Calculated properties

Q: What does LAK give for hexagonal Pd2Si (palladium silicide) (P63/mmc) (at 3 gigapascals)?
A: The N(E) within ~0.2 eV of E_F is 0.395 states/eV per atom.

Task: estimate the GGA-PBE result for InGaZnO4 (R3m) (+1.6% biaxial strain in the (0001) plane).
Answer: m_e* 0.18 m_0
In experiments on unstrained InGaZnO4 (amorphous), the electron mass is 0.34 m_e.

Q: What does r2SCAN meta-GGA give for trigonal Hf8Mo4CN3 (P-3m1)?
A: The N(E) within ~0.4 eV of E_F is 0.808 states/eV per atom.

Q: What does PET-MAD-S 1.6 (machine-learned potential) give for trigonal Zn3SSeTe (P3m1)?
A: The average volume per atom is 23.5 Å^3/atom.